Simulation summary

Crystal	Symmetry	Case	Method	Remark	Result
MnKP	P4/nmm	-1.5% biaxial strain in the (001) plane	DFT (PBE)	not the ground state	strain normal to the (001) plane 1.073 %
SnZrPb2O6	P4/mmm	-	revPBE	-	lowest optical phonon at the zone centre (negative if imaginary) -106.2 cm⁻¹